Simulation summary

When bulk GaP (F-43m) in which 3.12% of the gallium sites are occupied by beryllium (impurity density 7.7×10²⁰ cm⁻³) (neutral dopants arranged periodically, fixed undoped r2SCAN cell, without spin-orbit interaction) is calculated with r²SCAN (remark: not checked against measurements), the Fermi level position below the valence band maximum is 0.212 eV and the Fermi level position below the conduction band minimum is 2.065 eV.

We ran TASK on r²SCAN geometries on V-doped SiGe (F-43m, 6.25% of Ge sites substituted, 1.5×10²¹ cm⁻³) (neutral dopants arranged periodically in an ordered alloy, fixed undoped r2SCAN cell, without spin-orbit interaction) (remark: not checked against measurements) and found that its EV − EF (undoped host with the same number of holes in jellium) is 0.499 eV.